When an O atom (bonded to 2 In and 2 Zn; to 2 In and 1 Zn without the defect; 2.88 Å from the defect) at interstitial H (charge -1; as H on metal; nearest metals In at 1.8 Å, Zn at 2.5 Å, Zn at 2.6 Å, Zn at 2.7 Å and Zn at 3.2 Å) in amorphous In-Zn-O with In:Zn = 1:3 is calculated with HSE06 on r²SCAN geometries (remark: such values missed their lab check; a learned potential made the glass; usually not the lowest form at this charge; the sign means little, as η is near 1), the quadrupole coupling C_Q of ¹⁷O is -1.94 MHz.
We ran HSE on interstitial H in trigonal Te (space group P3121) (remark: a charge may not be stable; this method missed its lab check) and found that its lowest stable charge is -1 e.
We ran r²SCAN on As on N's site next to Mn on Ga's site in wurtzite GaN (space group P63mc) (in its lowest form at each charge) (remark: not checked against measurements) and found that its transition level above valence band (+1/0) is 1.04 eV, its pressure coefficient of the transition level's height above the valence band (+1/0) is 8 meV/GPa and its pressure coefficient of the transition level's depth below the conduction band (+1/0) is 27 meV/GPa.
We ran HSE on a nearest-neighbor Mg$_{\mathrm{Zr}}$–Ta$_{\mathrm{Zr}}$ pair in baddeleyite (ZrO$_{2}$) (charge 0, spin 1/2, about C1 symmetry, nucleus: O with 3 Zr at 2.03 to 2.18 Å, 2.92 Å from the atom with the most spin) (remark: this charge is never the stable one) and found that its principal ¹⁷O hyperfine value (smallest in size) is 0.27 MHz, its principal ¹⁷O hyperfine value (middle in size) is 0.61 MHz, its principal ¹⁷O hyperfine value (largest in size) is -12.6 MHz and its core-polarization part of the isotropic ¹⁷O hyperfine coupling is 3.56 MHz.
When the reaction Cu(hfac)(cod)* → Cu(cod)* + hfac* on Al-terminated θ-CuAl2(001) precovered with 21.9 Cu per nm² (1.83 nm² cell, cod: 1,5-cyclooctadiene, hfac: hexafluoroacetylacetonate) is calculated with rev-vdW-DF2 (remark: the saddle has no imaginary mode on a rigid slab; the surface itself rearranges; counts from the reactant's rearranged layer; the layer is metastable; an earlier saddle may be higher), the Cu-O distance in the transition state (breaking bond) is 2.88 Å, the net Bader charge on the adsorbate in the transition state is -0.53 e and the zero-point correction to the forward barrier is 0.01 eV.
When a C atom (in C2H6Al; bonded to 3 H and Al; C-Al 1.96 Å) of reacted AlMe3 (split into C2H6Al (on O) and CH3 (on Zn)) on hydroxylated wurtzite ZnO(0001), with 5.6 bridging OH per nm² (coverage 0.92 per nm²) is calculated with r²SCAN on r²SCAN+rVV10 geometries (remark: the slab has an unscreened polarization field; other products may be lower), the Bader charge of C (ground state) is -0.68 e, the Bader charge of C (with the core hole, counting its charge) is -1.34 e and the adsorbate's gain of Bader electrons with the core hole (which overstates the charge transfer) is 0.15.
When the reaction Al(acac)* → Al* + acac* on Co(0001) (acac: acetylacetonate) is calculated with harmonic transition-state theory on r²SCAN+rVV10//rev-vdW-DF2 (remark: the same calculation in rev-vdW-DF2 missed its lab check on barriers; DFT didn't follow the whole path), the log10 of the forward rate constant in s⁻¹ (200 °C) is -5.2, the log10 of the forward rate constant in s⁻¹ (300 °C) is -2.4, the log10 of the forward rate constant in s⁻¹ (400 °C) is -0.5 and the log10 of the backward rate constant in s⁻¹ (300 °C, per site at unit coverages) is 11.0.
We ran rev-vdW-DF2//r²SCAN+rVV10 on the etch step (*NH)2(*O)Si(OH) + HF(g) + NH3(g) → (*NH)2SiF(OH) + *OH + NH3(g) (HF breaking the Si-O back bond, with NH3 as the proton's relay) on non-crystalline Si$_{2}$N$_{2}$O with functional groups at areal densities of 1.7 nm⁻² (NH$_{2}$), 3.4 nm⁻² (OH) and 3.4 nm⁻² (NH) (at the Si that starts bonded to O at 1.62, O at 1.66, N at 1.70 and N at 1.73 Å, whose 1.66 Å bond breaks, 1.18 nm² cell) (remark: not checked against measurements; a proton is already shared or passed in the adsorbed state; one patch of a glass that a learned potential made; one site of one small amorphous model; the surface is metastable, as it has a lower form) and found that its co-adsorption energy of both molecules before reaction (negative if bound) is -1.79 eV.